Calculated properties

interface model of monoclinic HfO2(001) on a-SiO2, Hf atom (bonded to 4 O at 1.95 to 2.24 Å and 1 Hf at 3.16 Å; 1.7 Å from the defect's centre; 1.0 Å into the monoclinic HfO2 from the interface) at an O vacancy (charge -1; spin moment 1 μB; 0.8 Å into the monoclinic HfO2 from the interface) in a stack; HSE06 ΔSCF (remark: atoms' shifts narrowly missed their lab check; one small model of the interface; the mean of any spin-split line; includes a move of the unpaired electrons, which photoemission may not show; the frozen core made Hf's shifts 21% too large in test molecules); Hf 4f core-level shift relative to the mean binding energy inside the defect-free monoclinic HfO2: -1.61 eV